Computed values

Q: What does ωB97X-D3(BJ) give for gaseous Pt(C2H5)(acac) (acac: acetylacetonate) (remark: a species has a lower, rearranged form)?
A: The dipole moment is 0.42 D.